When the gas-phase reaction Ti(C5Me5)H(OMe)2 → Ti(C5Me5)(OMe) + MeOH is calculated with ωB97M(2)//PBE0-D3(BJ) (remark: not checked against measurements; the saddle lies below the separated products; the program warned about an electronic state; the products need a change of spin), the one-step enthalpic barrier at 298 K is 231.1 kJ/mol.
When the gas-phase reaction Y(iPr)3 → YH(iPr)2 + propene is calculated with CCSD(T)//PBE0-D3(BJ) (remark: not checked against measurements; the saddle lies below the separated products), the one-step enthalpic barrier at 298 K is 56.4 kJ/mol.
We ran PW6B95-D3(BJ)//ωB97X-D3(BJ) on the gas-phase reaction Si(CH3)3(N(CH3)2) + B(OH)(OSiH3)2 → Si(CH3)3(OB(OSiH3)2) + HN(CH3)2 (second reactant: a molecular model of boron's hydroxyl; surface modeled: silica) (remark: not checked against measurements; part of the path wasn't followed, so the barrier may be higher) and found that its enthalpy of activation at 298 K (singlet pathway, from separated reactants) is 40.0 kJ/mol.
When the gas-phase reaction AlHMe2 + HF → AlMe2F + H2 is calculated with ωB97M(2)//ωB97M-V (remark: not checked against measurements; the reactants first form a complex; the barrier from the reactants' complex may be much higher), the one-step enthalpic barrier at 298 K, measured from the isolated reactants is -35.5 kJ/mol.
When the gas-phase reaction ZrCp2Me2 + NH3 → ZrCp2Me(NH2) + CH4 is calculated with ωB97M(2)//PBE0-D3(BJ) (remark: not checked against measurements; the barrier from the reactants' complex may be much higher), the one-step enthalpic barrier at 298 K, measured from the isolated reactants is 70.0 kJ/mol.
We ran optB88-vdW//PBE0-D3(BJ) on the gas-phase reaction CoCp2 → Co + [CH]1[CH][CH][CH]([CH]2[CH][CH][CH][CH]2)[CH]1 (remark: the same calculation in ωB97M-V missed its lab check on main-group barriers; the saddle lies below the separated products; a ground state's spin is unsure; a bond opens before this saddle, over an unknown barrier; the products need a change of spin) and found that its enthalpy barrier at 298 K for one step is 250.6 kJ/mol.
We ran PBE0-D3(BJ) on the gas-phase reaction ZnMe(NHtBu) → ZnMe(NH2) + Me2C=CH2 (remark: not checked against measurements) and found that its one-step enthalpic barrier at 298 K is 257.6 kJ/mol and its ΔS‡ (298 K, 1 bar), one step is -3 J/(mol K).
We ran PBE0-D3(BJ)//ωB97X-D3(BJ) on the gas-phase reaction SiCl3(CH2CH2CH3) + Si(O)(OSiH3)3 → SiCl3(CHCH2CH3) + Si(OH)(OSiH3)3 (second reactant: a molecular model of a non-bridging oxygen, which is an Si-O radical; surface modeled: silica) (remark: not checked against measurements) and found that its enthalpy of the doublet transition state relative to the separated reactants at 298 K is -36.0 kJ/mol.
We ran r2SCAN-D4//PBE0-D3(BJ) on the gas-phase reaction SiH3CH3 → CH4 + SiH2 (remark: the same calculation in ωB97M-V missed its lab check on main-group barriers) and found that its enthalpy barrier at 298 K for one step is 282.8 kJ/mol.
We ran ωB97M(2)//PBE0-D3(BJ) on the gas-phase reaction B(NEtMe)3 + NH3 → B(NH2)(NEtMe)2 + HNEtMe (remark: not checked against measurements; the barrier from the reactants' complex may be much higher) and found that its one-step enthalpic barrier at 298 K, measured from the isolated reactants is 121.0 kJ/mol.
When the gas-phase reaction InH2(NEt2) → InH2(NHEt) + C2H4 is calculated with ωB97M-V//PBE0-D3(BJ) (remark: not checked against measurements), the one-step enthalpic barrier at 298 K is 273.8 kJ/mol, the one-step Gibbs energy of the transition state relative to the reactants at 298 K and 1 bar is 273 kJ/mol, the one-step Gibbs energy of the transition state relative to the reactants at 500 K and 1 bar is 273 kJ/mol and the one-step Gibbs energy of the transition state relative to the reactants at 700 K and 1 bar is 272 kJ/mol.
We ran PW6B95-D3(BJ)//ωB97X-D3(BJ) on the gas-phase abstraction Ir(acac)(cod) + H → Ir(CH3C(O)CHC(CH2)O)(cod) + H2 (acac: acetylacetonate, cod: 1,5-cyclooctadiene) (remark: the same calculation in ωB97M-V missed its lab check on activation energies) and found that its enthalpy of the doublet transition state relative to the separated reactants at 298 K is 18.4 kJ/mol.